Relaxed structures from a DFT study of Al on Si's site next to Si on Hf's site in HfSiO4 (I41/amd)

They can include metastable forms, forms that only their symmetry keeps from distorting, and reference structures, such as a clean host or a free molecule. Many lattices were held, and may come from another functional. Learned potentials proposed many of the starting structures, and made any amorphous part.

A supercell with the defect (1 Al, 59 Hf, 240 O and 60 Si atoms, charge -1), relaxed in r2SCAN:
360
Lattice="-6.5812 -13.1624 5.9708 -9.8718 9.8718 -8.9562 0 -13.1624 -11.9415" pbc="T T T"
O -9.866 -2.867 -19.734
Si -9.872 -1.648 -18.661
O -8.653 -4.956 -18.245
O -11.083 -4.94 -18.243
O -11.081 -8.236 -17.584
Si -9.868 -4.95 -17.162
O -13.122 -10.308 -16.758
O -6.576 -6.168 -16.768
O -9.872 -6.156 -16.082
O -9.871 -3.723 -16.094
O -9.869 0.43 -16.091
O -9.781 -10.269 -16.017
Si -13.133 -11.522 -15.676
Si -6.58 -4.957 -15.681
Hf -9.872 -1.652 -15.678
Hf -9.859 -8.269 -15.648
O -14.377 -14.815 -15.258
O -11.947 -8.225 -15.257
O -7.799 -1.663 -15.269
O -5.345 -8.167 -15.219
O -7.795 -8.146 -15.217
O -14.365 -11.52 -14.61
O -11.938 -11.523 -14.584
O -5.346 -11.515 -14.55
O -11.949 -4.933 -14.591
O -7.792 -4.945 -14.596
O -7.76 -11.517 -14.528
Si -13.164 -14.837 -14.176
Hf -9.833 -11.516 -14.217
Si -13.16 -8.229 -14.181
Si -6.571 -8.206 -14.156
Hf -9.869 -4.946 -14.187
Hf -9.877 1.644 -14.191
O -3.278 -9.438 -13.762
O -9.872 -2.863 -13.772
O -9.869 -0.431 -13.769
O -9.868 3.721 -13.77
O -9.876 -13.597 -13.727
O -9.872 -9.435 -13.725
O -9.884 -6.997 -13.743
O -13.167 -16.063 -13.103
O -13.165 -13.618 -13.099
O -6.574 -13.61 -13.083
O -13.162 -9.441 -13.1
O -6.575 -9.423 -13.08
O -13.165 -7.011 -13.102
O -6.571 -6.999 -13.064
O -6.583 -2.867 -13.104
Hf -13.16 -18.17 -12.689
Si -9.874 -14.816 -12.67
Hf -13.143 -11.528 -12.702
Hf -6.58 -11.516 -12.689
Si -9.871 -8.213 -12.67
Si -3.282 -8.224 -12.684
Hf -13.161 -4.936 -12.686
Hf -6.581 -4.938 -12.684
Si -9.874 -1.65 -12.692
Si -9.872 4.938 -12.691
O -11.091 -18.116 -12.269
O -15.231 -11.519 -12.281
O -11.095 -11.514 -12.259
O -8.648 -11.516 -12.25
O -4.499 -11.518 -12.257
O -2.066 -11.519 -12.266
O -11.088 -4.929 -12.266
O -8.653 -4.927 -12.269
O -4.507 -4.929 -12.27
O -11.092 1.647 -12.295
O -8.652 1.645 -12.282
O -15.241 -14.811 -11.611
O -11.089 -14.818 -11.592
O -8.657 -14.82 -11.591
O -4.497 -14.81 -11.6
O -11.088 -8.21 -11.592
O -8.656 -8.206 -11.588
O -4.496 -8.223 -11.601
O -8.655 -1.651 -11.615
O -11.09 -1.65 -11.614
Si -9.873 -18.105 -11.193
Hf -13.163 -14.831 -11.203
Hf -6.579 -14.808 -11.186
Si -9.874 -11.515 -11.195
Si -3.282 -11.519 -11.19
Hf -13.161 -8.226 -11.201
Hf -6.578 -8.223 -11.18
Si -9.869 -4.929 -11.192
Hf -6.58 -1.653 -11.208
Si -9.881 1.646 -11.216
O -6.543 0.424 -10.868
O -13.165 -16.905 -10.79
O -6.578 -16.885 -10.768
O -13.164 -12.743 -10.79
O -6.578 -12.734 -10.766
O -13.166 -10.299 -10.788
O -6.578 -10.293 -10.766
O -13.165 -6.148 -10.781
O -6.581 -6.136 -10.754
O -13.165 -3.72 -10.779
O -6.577 -3.703 -10.77
O -9.867 -19.318 -10.114
O -9.873 -16.889 -10.114
O -3.286 -16.888 -10.116
O -9.873 -12.729 -10.108
O -3.282 -12.734 -10.109
O -9.873 -10.299 -10.109
O -3.285 -10.303 -10.11
O -9.864 -6.139 -10.105
O -3.295 -6.143 -10.112
O -9.865 -3.713 -10.112
O -9.9 0.427 -10.142
O -9.9 2.863 -10.142
O -9.866 7.005 -10.113
Si -6.549 1.646 -9.841
Hf -9.869 -21.401 -9.699
Si -6.576 -18.102 -9.696
Hf -9.871 -14.809 -9.699
Hf -3.288 -14.812 -9.699
Si -13.163 -11.522 -9.726
Si -6.579 -11.513 -9.698
Hf -9.868 -8.221 -9.696
Hf -3.287 -8.225 -9.703
Si -13.163 -4.935 -9.701
Si -6.58 -4.912 -9.689
Hf -9.871 -1.641 -9.702
Hf -9.87 4.932 -9.702
O -7.782 -21.389 -9.287
O -11.948 -14.826 -9.293
O -7.796 -14.806 -9.277
O -5.362 -14.81 -9.28
O -14.38 -8.214 -9.297
O -11.947 -8.214 -9.291
O -7.794 -8.216 -9.274
O -5.362 -8.215 -9.278
O -1.212 -8.225 -9.288
O -11.948 -1.649 -9.291
O -7.792 -1.557 -9.297
O -5.371 -1.549 -9.278
O -7.792 4.845 -9.298
O -7.814 1.646 -8.799
O -11.965 1.643 -8.664
O -11.948 -18.108 -8.626
O -7.792 -18.101 -8.617
O -5.359 -18.105 -8.62
O -14.378 -11.518 -8.643
O -11.948 -11.517 -8.644
O -7.793 -11.511 -8.613
O -5.365 -11.514 -8.616
O -1.215 -11.517 -8.625
O -14.377 -4.936 -8.621
O -11.946 -4.932 -8.623
O -7.791 -4.886 -8.605
O -5.369 -4.892 -8.606
Si -6.559 -21.39 -8.214
Hf -9.871 -18.103 -8.212
Hf -3.274 -18.105 -8.209
Si -13.165 -14.824 -8.223
Si -6.579 -14.805 -8.203
Hf -9.865 -11.515 -8.213
Hf -3.291 -11.518 -8.21
Si -13.164 -8.212 -8.221
Si -6.577 -8.199 -8.197
Hf -9.872 -4.926 -8.202
Hf -3.29 -4.928 -8.207
Si -13.163 -1.647 -8.21
Si -6.59 -1.462 -8.2
Hf -9.934 1.644 -8.238
Hf -9.871 8.218 -8.203
O -9.856 -20.168 -7.785
O -9.869 -16.025 -7.794
O -3.289 -16.025 -7.794
O -9.875 -13.592 -7.792
O -3.29 -13.594 -7.793
O -9.874 -9.437 -7.791
O -3.291 -9.44 -7.796
O -9.866 -7.004 -7.79
O -3.294 -7.006 -7.795
O -9.861 -2.853 -7.79
O -3.302 -2.856 -7.788
O -9.857 -0.433 -7.813
O -9.855 3.72 -7.813
O -9.861 6.141 -7.792
Si -6.889 1.646 -7.319
O -13.166 -13.601 -7.161
O -13.166 -9.434 -7.158
O -6.636 -0.125 -7.215
O -6.636 3.416 -7.215
O -6.571 -22.604 -7.131
O -6.575 -20.175 -7.131
O -6.58 -16.021 -7.126
O -6.58 -13.588 -7.125
O -6.577 -9.42 -7.121
O -13.163 -7.003 -7.135
O -6.58 -6.974 -7.127
O -13.158 -2.863 -7.128
O -6.578 -2.669 -7.111
O -13.15 -0.432 -7.134
Hf -13.155 -11.517 -6.785
Hf -6.579 -24.681 -6.721
Hf -6.578 -18.1 -6.717
Si -9.872 -14.81 -6.716
Si -3.29 -14.81 -6.715
Hf -6.582 -11.507 -6.709
Si -9.871 -8.221 -6.713
Si -3.293 -8.224 -6.721
Hf -13.16 -4.932 -6.713
Hf -6.581 -4.865 -6.714
Si -9.862 -1.633 -6.709
Si -3.299 -1.638 -6.708
Hf -13.085 1.641 -6.715
Si -9.859 4.922 -6.711
O -8.374 1.645 -6.495
O -10.999 1.643 -6.407
O -4.521 1.646 -6.361
O -8.655 -18.092 -6.297
O -4.505 -18.104 -6.302
O -11.082 -11.515 -6.325
O -8.656 -11.515 -6.29
O -4.508 -11.517 -6.3
O -2.076 -11.519 -6.304
O -15.233 -4.942 -6.298
O -11.085 -4.936 -6.3
O -8.654 -4.921 -6.298
O -4.507 -4.917 -6.302
O -2.076 -4.934 -6.304
O -8.649 -21.388 -5.633
O -11.09 -14.82 -5.639
O -8.659 -14.801 -5.635
O -4.506 -14.807 -5.637
O -15.235 -8.221 -5.644
O -11.09 -8.213 -5.639
O -8.658 -8.23 -5.634
O -4.506 -8.222 -5.639
O -2.076 -8.226 -5.647
O -11.083 -1.641 -5.64
O -8.646 -1.615 -5.635
O -4.513 -1.612 -5.631
O -8.645 4.902 -5.635
Al -9.659 1.644 -5.274
Hf -6.569 -21.391 -5.23
Si -9.872 -18.091 -5.222
Hf -6.582 -14.804 -5.222
Si -9.882 -11.514 -5.221
Si -3.291 -11.518 -5.225
Hf -13.16 -8.219 -5.236
Hf -6.585 -8.208 -5.222
Si -9.871 -4.929 -5.216
Si -3.291 -4.927 -5.224
Hf -13.148 -1.646 -5.217
Hf -6.586 -1.57 -5.162
Hf -6.584 4.863 -5.162
O -13.124 -10.296 -4.898
O -6.58 -23.466 -4.811
O -6.58 -19.314 -4.811
O -6.581 -16.881 -4.81
O -6.589 -12.727 -4.805
O -6.588 -10.296 -4.805
O -13.157 -6.166 -4.804
O -6.579 -6.132 -4.817
O -13.161 -3.734 -4.796
O -6.576 -3.706 -4.825
O -13.125 0.426 -4.815
O -6.581 0.339 -4.62
O -6.585 2.953 -4.621
O -3.291 -6.148 -4.153
O -9.879 -16.876 -4.141
O -9.913 -12.727 -4.141
O -3.294 -12.732 -4.145
O -9.911 -10.303 -4.14
O -3.291 -10.301 -4.15
O -9.873 -6.156 -4.147
O -9.878 -3.722 -4.136
O -3.287 -3.714 -4.145
O -9.78 0.394 -4.076
O -3.308 0.436 -4.144
Si -6.582 -18.097 -3.734
Hf -9.877 -14.796 -3.723
Si -6.6 -11.511 -3.723
Hf -9.877 -8.23 -3.721
Hf -3.298 -8.224 -3.741
Si -13.159 -4.956 -3.723
Si -6.578 -4.917 -3.738
Hf -9.862 -1.605 -3.705
Hf -3.294 -1.63 -3.726
Si -6.562 1.647 -3.713
O -7.798 -14.805 -3.318
O -5.367 -14.806 -3.317
O -11.953 -8.322 -3.308
O -7.798 -8.221 -3.318
O -5.371 -8.223 -3.32
O -11.95 -1.661 -3.312
O -7.796 -1.724 -3.277
O -5.347 -1.704 -3.277
O -1.21 -1.646 -3.315
O -7.798 -18.095 -2.655
O -5.368 -18.097 -2.655
O -5.376 -11.517 -2.652
O -7.791 -4.931 -2.654
O -5.364 -4.927 -2.656
O -1.215 -4.931 -2.659
O -12.058 -11.517 -2.644
O -7.816 -11.515 -2.643
O -14.372 -4.982 -2.641
O -11.951 -4.982 -2.638
Si -6.574 -21.39 -2.245
Si -6.584 -14.804 -2.239
Hf -9.914 -11.514 -2.185
Hf -3.299 -11.519 -2.24
Si -13.171 -8.41 -2.23
Si -6.585 -8.226 -2.237
Hf -9.866 -4.929 -2.24
Hf -3.292 -4.929 -2.242
Si -6.574 -1.667 -2.215
Hf -3.299 1.646 -2.242
O -9.858 -13.598 -1.829
O -9.856 -9.431 -1.828
O -3.306 -9.443 -1.839
O -9.883 -7.01 -1.821
O -3.305 -7.01 -1.84
O -9.885 -2.873 -1.8
O -3.276 -2.866 -1.814
O -3.28 -0.433 -1.819
O -6.579 -20.173 -1.165
O -6.583 -16.022 -1.163
O -6.582 -13.593 -1.157
O -6.581 -9.442 -1.16
O -6.579 -7.011 -1.161
O -13.163 -7.203 -1.142
O -6.572 -2.874 -1.127
Hf -6.581 -18.096 -0.75
Si -3.321 -8.226 -0.765
Hf -6.6 -11.515 -0.741
Si -9.877 -8.225 -0.738
Hf -6.58 -4.94 -0.74
Si -3.285 -1.648 -0.741
O -8.665 -11.517 -0.315
O -4.508 -11.519 -0.331
O -8.657 -4.94 -0.33
O -4.502 -4.942 -0.33
O -2.072 -4.942 -0.334
O -8.658 -14.81 0.334
O -11.093 -8.256 0.339
O -8.656 -8.22 0.335
O -4.511 -8.227 0.331
O -2.069 -1.65 0.337
Hf -6.585 -14.805 0.748
Si -9.937 -11.516 0.724
Si -3.286 -4.942 0.747
Hf -6.573 -8.228 0.756
O -6.58 -16.882 1.156
O -6.576 -12.735 1.164
O -6.578 -10.303 1.162
O -6.579 -6.151 1.163
O -9.89 -10.307 1.827
O -3.279 -6.157 1.822
Si -6.577 -11.517 2.241
O -5.34 -8.228 2.657
O -7.788 -11.519 3.321
O -5.356 -11.518 3.315
Si -6.578 -14.812 3.735
O -6.572 -13.599 4.816

A supercell with the defect (1 Al, 60 Hf, 240 O and 59 Si atoms, charge -1), relaxed in r2SCAN:
360
Lattice="-6.5812 -13.1624 5.9708 -9.8718 9.8718 -8.9562 0 -13.1624 -11.9415" pbc="T T T"
O -9.869 -2.861 -19.739
Si -9.872 -1.647 -18.66
O -11.081 -4.925 -18.239
O -8.652 -4.937 -18.242
O -11.068 -8.227 -17.564
Si -9.868 -4.934 -17.164
O -6.581 -6.152 -16.751
O -13.162 -10.306 -16.703
O -9.868 -10.307 -16.082
O -9.868 -6.147 -16.082
O -9.868 -3.719 -16.084
O -9.872 0.429 -16.087
Si -13.162 -11.529 -15.655
Hf -9.878 -8.227 -15.678
Si -6.581 -4.936 -15.674
Hf -9.873 -1.646 -15.673
O -14.379 -14.807 -15.258
O -7.797 -8.227 -15.259
O -5.365 -8.227 -15.258
O -7.796 -1.645 -15.259
O -11.939 -8.228 -15.248
O -14.379 -11.532 -14.578
O -11.945 -11.533 -14.578
O -7.794 -11.517 -14.593
O -11.945 -4.921 -14.578
O -7.795 -4.935 -14.594
Si -13.163 -14.808 -14.181
Hf -9.871 -11.517 -14.179
Si -13.162 -8.227 -14.185
Si -6.582 -8.228 -14.182
Hf -9.872 -4.937 -14.179
Hf -9.873 1.645 -14.182
O -9.871 -13.592 -13.764
O -9.87 -9.444 -13.763
O -3.291 -9.442 -13.766
O -9.87 -7.009 -13.764
O -9.87 -2.861 -13.765
O -9.871 -0.432 -13.766
O -9.855 3.719 -13.783
O -13.162 -16.023 -13.102
O -13.163 -13.595 -13.099
O -6.581 -13.589 -13.104
O -13.162 -9.441 -13.1
O -6.581 -9.442 -13.101
O -13.162 -7.011 -13.101
O -6.582 -7.012 -13.102
O -6.581 -2.86 -13.102
Hf -13.162 -18.1 -12.691
Si -9.87 -14.808 -12.686
Hf -13.162 -11.517 -12.684
Hf -6.579 -11.52 -12.687
Si -9.871 -8.226 -12.689
Si -3.291 -8.227 -12.689
Hf -13.163 -4.935 -12.683
Hf -6.58 -4.937 -12.689
Si -9.871 -1.646 -12.687
Si -9.86 4.936 -12.707
O -11.091 -18.097 -12.271
O -15.238 -11.517 -12.27
O -11.087 -11.517 -12.268
O -8.655 -11.517 -12.272
O -4.506 -11.515 -12.272
O -2.075 -11.516 -12.273
O -11.086 -4.936 -12.269
O -8.655 -4.936 -12.273
O -4.506 -4.936 -12.272
O -11.083 1.642 -12.278
O -8.654 1.641 -12.276
O -15.237 -14.808 -11.61
O -11.087 -14.807 -11.609
O -8.657 -14.806 -11.607
O -4.508 -14.812 -11.61
O -11.086 -8.226 -11.609
O -8.656 -8.226 -11.609
O -4.507 -8.226 -11.611
O -11.086 -1.646 -11.609
O -8.655 -1.646 -11.61
Si -9.869 -18.098 -11.199
Hf -13.162 -14.809 -11.197
Hf -6.573 -14.815 -11.195
Si -9.87 -11.518 -11.194
Si -3.29 -11.522 -11.192
Hf -13.163 -8.226 -11.198
Hf -6.581 -8.228 -11.197
Si -9.87 -4.936 -11.194
Hf -6.582 -1.645 -11.195
Si -9.87 1.642 -11.196
O -13.163 -16.882 -10.78
O -6.577 -16.88 -10.78
O -13.162 -12.733 -10.78
O -6.583 -12.732 -10.782
O -13.162 -10.301 -10.78
O -6.582 -10.302 -10.78
O -13.162 -6.151 -10.78
O -6.581 -6.152 -10.781
O -13.162 -3.72 -10.78
O -6.581 -3.721 -10.781
O -6.581 0.429 -10.78
O -9.873 -19.313 -10.118
O -9.874 -16.883 -10.117
O -9.872 -12.732 -10.115
O -3.29 -12.73 -10.112
O -9.871 -10.301 -10.116
O -3.291 -10.299 -10.12
O -9.871 -6.152 -10.116
O -3.291 -6.151 -10.116
O -9.87 -3.721 -10.115
O -9.872 0.425 -10.119
O -9.861 2.854 -10.121
O -9.86 7.018 -10.122
O -3.291 -16.841 -10.016
Hf -9.87 -21.388 -9.705
Si -6.581 -18.098 -9.707
Hf -9.87 -14.81 -9.704
Hf -3.291 -14.842 -9.676
Si -13.162 -11.517 -9.702
Si -6.581 -11.519 -9.702
Hf -9.873 -8.226 -9.703
Hf -3.29 -8.229 -9.702
Si -13.162 -4.935 -9.702
Si -6.58 -4.936 -9.703
Hf -9.874 -1.643 -9.7
Si -6.583 1.645 -9.702
Hf -9.906 4.937 -9.728
O -7.802 -21.387 -9.286
O -11.947 -14.807 -9.288
O -7.802 -14.808 -9.284
O -5.373 -14.797 -9.283
O -14.375 -8.226 -9.292
O -11.946 -8.227 -9.288
O -7.797 -8.227 -9.289
O -5.367 -8.227 -9.29
O -1.216 -8.227 -9.288
O -11.947 -1.648 -9.287
O -7.796 -1.646 -9.289
O -5.366 -1.645 -9.289
O -7.794 4.935 -9.293
O -11.947 -18.098 -8.624
O -7.804 -18.097 -8.631
O -5.385 -18.098 -8.608
O -14.377 -11.518 -8.625
O -11.946 -11.517 -8.625
O -7.797 -11.517 -8.624
O -5.368 -11.516 -8.623
O -1.213 -11.516 -8.623
O -14.377 -4.935 -8.625
O -11.945 -4.936 -8.625
O -7.796 -4.936 -8.626
O -5.365 -4.937 -8.626
O -11.944 1.65 -8.625
O -7.796 1.643 -8.623
Si -6.585 -21.391 -8.208
Hf -9.868 -18.099 -8.212
Hf -3.29 -18.098 -8.234
Si -13.162 -14.807 -8.21
Si -6.586 -14.806 -8.208
Hf -9.871 -11.517 -8.21
Hf -3.29 -11.524 -8.216
Si -13.163 -8.226 -8.21
Si -6.581 -8.228 -8.212
Hf -9.872 -4.935 -8.208
Hf -3.29 -4.937 -8.207
Si -13.163 -1.641 -8.207
Si -6.581 -1.644 -8.211
Hf -9.88 1.653 -8.209
Hf -9.878 8.219 -8.21
O -9.873 -20.173 -7.795
O -9.873 -16.023 -7.795
O -9.873 -13.591 -7.795
O -3.291 -13.583 -7.78
O -9.872 -9.442 -7.796
O -3.29 -9.443 -7.797
O -9.872 -7.011 -7.796
O -3.291 -7.013 -7.796
O -9.872 -2.86 -7.794
O -3.29 -2.86 -7.797
O -9.87 -0.43 -7.798
O -9.876 3.718 -7.794
O -9.876 6.154 -7.795
O -3.29 -16.019 -7.746
O -6.585 -22.606 -7.128
O -6.585 -20.177 -7.127
O -6.585 -16.018 -7.126
O -13.162 -13.592 -7.131
O -6.586 -13.59 -7.128
O -13.161 -9.443 -7.134
O -6.582 -9.443 -7.133
O -13.161 -7.01 -7.133
O -6.581 -7.012 -7.136
O -13.162 -2.864 -7.135
O -6.581 -2.861 -7.136
O -13.163 -0.432 -7.128
O -6.581 -0.43 -7.132
O -6.58 3.72 -7.132
Hf -6.581 -24.681 -6.716
Hf -6.574 -18.098 -6.722
Si -9.872 -14.807 -6.717
Si -3.29 -14.795 -6.699
Hf -13.163 -11.515 -6.717
Hf -6.58 -11.518 -6.716
Si -9.874 -8.226 -6.716
Si -3.29 -8.229 -6.717
Hf -13.163 -4.934 -6.716
Hf -6.581 -4.936 -6.721
Si -9.872 -1.643 -6.717
Si -3.291 -1.645 -6.716
Hf -6.583 1.647 -6.717
Hf -13.162 1.679 -6.691
Si -9.871 4.936 -6.721
O -8.656 -18.098 -6.304
O -4.514 -18.098 -6.292
O -11.088 -11.517 -6.303
O -8.658 -11.517 -6.303
O -4.507 -11.516 -6.301
O -2.075 -11.516 -6.302
O -15.236 -4.932 -6.307
O -11.087 -4.936 -6.303
O -8.66 -4.937 -6.306
O -4.506 -4.936 -6.305
O -2.075 -4.937 -6.305
O -11.08 1.634 -6.297
O -8.652 1.645 -6.3
O -4.506 1.645 -6.303
O -15.229 -8.227 -5.655
O -8.659 -21.389 -5.638
O -11.088 -14.807 -5.639
O -8.659 -14.807 -5.638
O -4.508 -14.791 -5.622
O -11.089 -8.227 -5.638
O -8.657 -8.228 -5.641
O -4.507 -8.228 -5.642
O -2.073 -8.229 -5.642
O -11.086 -1.646 -5.638
O -8.656 -1.644 -5.64
O -4.508 -1.643 -5.642
O -8.649 4.935 -5.645
Hf -6.582 -21.389 -5.224
Si -9.87 -18.099 -5.225
Hf -6.581 -14.808 -5.223
Si -9.873 -11.517 -5.224
Si -3.291 -11.515 -5.224
Hf -13.17 -8.225 -5.219
Hf -6.581 -8.227 -5.226
Si -9.873 -4.936 -5.224
Si -3.29 -4.936 -5.221
Hf -13.163 -1.639 -5.23
Hf -6.581 -1.645 -5.226
Si -9.867 1.642 -5.222
Hf -6.583 4.936 -5.226
O -6.582 -23.464 -4.808
O -6.583 -19.315 -4.808
O -6.584 -16.88 -4.807
O -6.583 -12.732 -4.809
O -13.161 -10.305 -4.812
O -6.582 -10.303 -4.811
O -6.596 -6.153 -4.827
O -13.16 -6.149 -4.811
O -13.163 -3.719 -4.812
O -6.597 -3.719 -4.827
O -13.162 0.422 -4.794
O -6.581 0.431 -4.811
O -6.58 2.861 -4.809
O -3.291 -6.16 -4.157
O -3.291 -3.712 -4.157
O -9.872 -16.883 -4.147
O -9.872 -12.733 -4.147
O -3.29 -12.73 -4.144
O -9.872 -10.302 -4.146
O -3.291 -10.301 -4.145
O -9.873 -6.152 -4.148
O -9.873 -3.72 -4.148
O -9.867 0.428 -4.142
O -3.291 0.429 -4.145
Si -6.593 -4.936 -3.75
Si -6.582 -18.098 -3.734
Hf -9.872 -14.808 -3.732
Si -6.582 -11.517 -3.731
Hf -9.874 -8.225 -3.732
Hf -3.291 -8.22 -3.727
Si -13.163 -4.933 -3.732
Hf -3.29 -1.652 -3.727
Hf -9.873 -1.646 -3.731
Si -6.58 1.645 -3.731
O -7.799 -14.805 -3.317
O -5.368 -14.808 -3.314
O -11.945 -8.228 -3.315
O -7.799 -8.231 -3.322
O -5.37 -8.231 -3.323
O -11.947 -1.647 -3.316
O -7.799 -1.641 -3.32
O -5.37 -1.642 -3.323
O -1.211 -1.642 -3.323
O -7.797 -18.098 -2.655
O -5.367 -18.098 -2.655
O -11.947 -11.517 -2.655
O -7.798 -11.517 -2.654
O -5.366 -11.518 -2.654
O -14.377 -4.933 -2.653
O -11.946 -4.936 -2.654
O -7.805 -4.935 -2.669
O -5.37 -4.935 -2.702
O -1.211 -4.936 -2.702
O -5.365 1.645 -2.653
Si -6.582 -21.39 -2.239
Si -6.583 -14.806 -2.239
Hf -9.872 -11.516 -2.238
Hf -3.291 -11.514 -2.238
Si -13.167 -8.227 -2.242
Si -6.584 -8.232 -2.242
Hf -9.866 -4.935 -2.233
Hf -3.291 -4.936 -2.215
Si -6.583 -1.642 -2.241
Hf -3.29 1.643 -2.238
O -9.872 -13.593 -1.826
O -9.87 -9.443 -1.825
O -3.291 -9.449 -1.818
O -9.873 -7.013 -1.827
O -3.291 -7.03 -1.841
O -9.873 -2.858 -1.826
O -3.291 -2.842 -1.841
O -3.29 -0.423 -1.817
O -6.583 -20.174 -1.164
O -6.582 -16.022 -1.165
O -6.582 -13.591 -1.161
O -6.581 -9.447 -1.164
O -13.161 -7.012 -1.161
O -6.593 -7.019 -1.167
O -6.592 -2.854 -1.165
Hf -6.581 -18.098 -0.751
Hf -6.547 -4.937 -0.773
Hf -6.58 -11.515 -0.744
Si -9.871 -8.226 -0.746
Si -3.291 -8.226 -0.742
Si -3.29 -1.646 -0.742
O -4.548 -4.936 -0.433
O -2.033 -4.936 -0.433
O -8.657 -11.518 -0.332
O -4.506 -11.518 -0.332
O -8.66 -4.935 -0.337
O -8.655 -14.805 0.329
O -11.087 -8.226 0.331
O -8.656 -8.229 0.332
O -4.509 -8.221 0.331
O -2.072 -1.65 0.331
Hf -6.581 -14.807 0.744
Si -9.872 -11.518 0.748
Hf -6.574 -8.219 0.746
Al -3.291 -4.936 0.746
O -6.566 -16.882 1.143
O -6.58 -12.731 1.16
O -6.583 -10.301 1.158
O -6.577 -6.154 1.161
O -9.873 -10.302 1.824
O -3.29 -6.193 1.926
Si -6.582 -11.515 2.238
O -5.373 -8.237 2.658
O -7.797 -11.515 3.316
O -5.368 -11.518 3.317
Si -6.579 -14.803 3.73
O -6.582 -13.588 4.807
